We ran DFT-PBEsol on RbCuMnS₂ (I4̄m2) and found that its net moment is 1.00 μB per atom.
When Sr₂Co₂Zn₅F₁₈ (P1̄) is calculated with DFT-r2SCAN, the net moment is 0.00 μB per atom.
We ran DFT-PBEsol on Fe₂CoPd (P4/mmm) and found that its net moment is 1.91 μB per atom.
When MnFePt₆ (P4/mmm) is calculated with LAK, the net moment is 1.28 μB per atom.
When MoSeO₄ (P2/m) is calculated with MS2, the net moment is 0.00 μB per atom.
When CoAl (R3̄m) is calculated with DFT-PBEsol, the net moment is 0.31 μB per atom.
When La₂Mn₃Ir₃Ge₄ (P2/m) (-1.5% biaxial strain in the (001) plane) is calculated with DFT-r2SCAN, the net moment is 0.64 μB per atom.
When Li₃Mn₂GaO₆ (C2/m) is calculated with PBE+U, the net moment is 0.00 μB per atom.
When Fe5Ni3 (C222) (+1% biaxial strain in the (001) plane) is calculated with DFT (LDA), the net moment is 1.87 μB per atom. In experiments on unstrained Fe0.625Ni0.375 (alloy), the saturation moment per atom is 1.914 μB (2 K, mean moment, mainly fcc).
When Gd₂AuBi₄ (P4̄m2) is calculated with DFT-PBEsol, the net moment is 1.97 μB per atom.
We ran DFT-PBEsol on FeCo₂Pt (Pmm2) (+0.8% uniaxial strain along [010]) and found that its net moment is 1.56 μB per atom.
When CrBr3 (R-3) (-0.5% biaxial strain in the (0001) plane) is calculated with r2SCAN+rVV10, the net moment is 0.75 μB per atom. Experiment gives unstrained CrBr3 (R-3) a saturation moment per atom of 0.75 μB (extrapolated to 0 K).